HSE06 on r2SCAN geometries gives an In atom (neighbours O at 2.07, 2.12, 2.18 and 2.34 Å; nearest metal Ga at 3.28 Å; 2.12 Å from the defect) with the most spin in its sphere at an O vacancy holding one H (charge 0; as H on metal; the missing O was bonded to 4 In; nearest metals In at 2.1 Å, In at 2.2 Å, In at 2.6 Å, In at 2.7 Å and Ga at 3.6 Å) in amorphous InGaZnO4 of low density (5.53 g/cm³) (remark: not checked against measurements; a learned potential made the glass; this method's Ga and In couplings were 30 to 70% too small in two measured radicals; the isotropic part lacks core polarization; this form is never the stable one in HSE06) an isotropic ¹¹⁵In hyperfine coupling of 2871 MHz, a principal ¹¹⁵In hyperfine value (smallest in size) of 2776 MHz, a principal ¹¹⁵In hyperfine value (middle in size) of 2779 MHz and a principal ¹¹⁵In hyperfine value (largest in size) of 3056 MHz.